Computed values

compound  space group  system  theory  remark  result
LaYGeSe  R3m  (11-20) surface, 8.4 Å film  MS1  -  E_vac − EF 3.30 eV
tetragonal BaCuSeF  P4/nmm, #129  (1 0 0)-oriented surface, 4.2 Å slab  GGA-PBEsol  -  E_surf 0.53 J/m^2
tetragonal Sr2CuNi3P4  P-4m2, #115  -  r²SCAN  -  unit cell dimension a 4.084 angstrom; length of lattice vector c 9.430 angstrom
trigonal Pt5SSe4Te5  P3m1, #156  neutral selenium vacancy (site 2 of 4), 45-atom simulation cell, with respect to the elemental phases  r²SCAN+rVV10  -  defect formation enthalpy ΔHf 1.36 eV
geikielite (magnesium titanate)  R-3, #148  substitutional ruthenium on the titanium site, 1/14 substitution  AM05  -  total spin magnetic moment of the cell 2 μB; max. atomic spin moment ms 1.376 μB
orthorhombic SiSn  Fmmm, #69  -  r²SCAN+SOC  -  DOS within ~0.2 eV of EF 0.055 states/eV per atom
tetragonal TiTaNbRu3  P4mm, #99  -  r²SCAN+rVV10  -  DOS within ~0.4 eV of EF 0.681 states/eV per atom
Y3MnAl3Si2  P-62m  -  GGA-PBEsol  not the ground state  incompressibility 98 GPa
hexagonal Sc2Co3Si  P6_3/mmc, #194  -  GGA-PBEsol  -  ΔHf -0.67 eV/atom
monoclinic ScCuSSe  C2/m, #12  -  GGA-PBEsol  -  average volume per atom 18.8 Å^3/atom
cubic RuRhAlSi  F-43m, #216  -  GGA-PBEsol  without LO-TO splitting  highest phonon wavenumber at q = 0 (without LO–TO splitting) 339 1/cm
orthorhombic InBiO4  Cmmm, #65  -  WC  -  computed band-gap energy 0.00 eV
TiMoN  P4/nmm  (100) surface, 6.1 Å film  r²SCAN  -  DOS within ~0.2 eV of EF 0.898 states/eV per atom
K2TlBr3  Immm  (010) surface, 9.8 Å film  HSE  -  electron affinity (EA) 1.56 eV
Li2PtF6  P42/mnm  neutral Pt vacancy, 36-atom cell, from the pure elements  r²SCAN  doubtful: the cell, or its vacuum, may be too small for this result  defect formation enthalpy ΔHf 11.26 eV
tetragonal ZrNb2Al4  I4/mmm, #139  -  GGA-PBEsol  -  computed band-gap energy 0.00 eV